First-principles data

Task: estimate the RPBE result for monoclinic VZrSi2 (#11) (remark: doubtful: it includes the strain energy of another functional's geometry).
Answer: energy of formation -0.55 eV per atom

Task: estimate the MACE-MPA-0 (machine-learned potential) result for monoclinic Ni3Fe2Mn (#10).
Answer: energy of formation -0.04 eV per atom

Task: estimate the DFT (PBEsol) result for cubic TlLiCl3 (#225).
Answer: energy of formation -0.90 eV per atom

Q: What does PW91 give for rhombohedral Zn4MgSe3Te2 (#160)?
A: The energy of formation is -0.66 eV per atom.

Q: What does SevenNet-l3i5 (machine-learned potential) give for rhombohedral LuTeF (#166)?
A: The energy of formation is -2.51 eV per atom.

Q: What does DFT (PBEsol) give for orthorhombic ordered Zr0.5Ti0.5Ge (#59)?
A: The energy of formation is -0.61 eV per atom.

Task: estimate the PET-OMat-S (machine-learned potential) result for cubic ordered Hf0.5Zr0.5Mo2 (#216).
Answer: energy of formation -0.15 eV per atom

Q: What does DFT (PBE) give for monoclinic ordered Ge0.3125Si0.6875 (#6)?
A: The energy of formation is 0.03 eV per atom.

Task: estimate the MACE-MPA-0 (machine-learned potential) result for hexagonal InBC (#187) (remark: doubtful: it relaxed to a cell whose proportions differ from the given one's by over 8%).
Answer: energy of formation 0.37 eV per atom

Task: estimate the DFT (PBE) result for tetragonal Sc2O2Te (#139).
Answer: energy of formation -2.74 eV per atom

Task: estimate the vdW-DF-C09 result for tetragonal ScRuLa2O6 (#123) (remark: doubtful: it includes the strain energy of another functional's geometry).
Answer: energy of formation -3.11 eV per atom

Task: estimate the DFT-LDA result for Pb2SSe (P4/nmm) (remark: doubtful: it includes the strain energy of another functional's geometry).
Answer: energy of formation -0.54 eV per atom

Q: What does PET-MAD-S 1.6 (machine-learned potential) give for rhombohedral In4YN5 (#166)?
A: The energy of formation is -0.37 eV per atom.

Task: estimate the DFT-LDA result for rhombohedral NbCrC2 (#166) (remark: doubtful: it includes the strain energy of another functional's geometry).
Answer: energy of formation -0.18 eV per atom

Q: What does r2SCAN+D3(BJ) give for Ga4Se3S (P3m1) (remark: doubtful: it includes the strain energy of another functional's geometry)?
A: The energy of formation is -0.71 eV per atom.

Q: What does DFT-LDA give for monoclinic ordered SnS0.5Se0.5 (#8)?
A: The energy of formation is -0.45 eV per atom.

Task: estimate the DFT (PBE) result for monoclinic AlSc6N7 (#12).
Answer: energy of formation -1.74 eV per atom

Q: What does DFT (PBE) give for monoclinic AlGa5Sb6 (#8)?
A: The energy of formation is -0.15 eV per atom.

Task: estimate the DFT (PBE) result for tetragonal AlTc2 (#139) (remark: doubtful: it includes the strain energy of another functional's geometry).
Answer: energy of formation -0.40 eV per atom

Q: What does DFT (PBEsol) give for rhombohedral ordered HgSe0.5Te0.5 (#166)?
A: The energy of formation is -0.10 eV per atom.

Task: estimate the MACE-MPA-0 (machine-learned potential) result for WMoN2 (P-6m2).
Answer: energy of formation -0.34 eV per atom

Q: What does rSCAN give for cubic SnHfCaPbO6 (#216) (remark: doubtful: it includes the strain energy of another functional's geometry)?
A: The energy of formation is -2.65 eV per atom.

Task: estimate the MACE-MPA-0 (machine-learned potential) result for NbMo2ReS8 (Imm2) (remark: doubtful: it includes the strain energy of another functional's geometry).
Answer: energy of formation -0.78 eV per atom

Task: estimate the DFT (PBE) result for orthorhombic Ni3Tm2Si5 (#72).
Answer: energy of formation -0.78 eV per atom

Q: What does PBE+D4 give for orthorhombic BiIn (#59)?
A: The energy of formation is 0.01 eV per atom.

Task: estimate the PET-MAD-S 1.6 (machine-learned potential) result for rhombohedral ZrScH4 (#166).
Answer: energy of formation -0.69 eV per atom

Q: What does r2SCAN+rVV10 give for hexagonal Mn4TaSc (#187) (remark: doubtful: it includes the strain energy of another functional's geometry)?
A: The energy of formation is 0.11 eV per atom.

Task: estimate the DFT (PBE) result for a sheet of Mo2S3Se.
Answer: energy of formation -0.83 eV per atom

Task: estimate the PET-OMat-S (machine-learned potential) result for monoclinic Zn5Ni4Pt (#12).
Answer: energy of formation -0.31 eV per atom

Q: What does r2SCAN+D3(BJ) give for rhombohedral ordered AlP0.5As0.5 (#160)?
A: The energy of formation is -0.66 eV per atom.

Q: What does DFT-LDA give for trigonal MoTaS2Se2 (#156) (remark: doubtful: it includes the strain energy of another functional's geometry)?
A: The energy of formation is -0.97 eV per atom.

Q: What does SCAN give for trigonal ordered Sc0.5Ga0.5N (#156) (remark: doubtful: it includes the strain energy of another functional's geometry)?
A: The energy of formation is -1.17 eV per atom.